Calculated properties

formula, functional, remark, thermochemical threshold energy at 0 K [eV]
"electron-induced cleavage of a free W(CO)(NH3) molecule into neutral W(CO), the NH3⁺ fragment ion and 2 outgoing electrons", ωB97M-V//ωB97X-D3(BJ), not checked against measurements; a ground state's spin is unsure, 11.77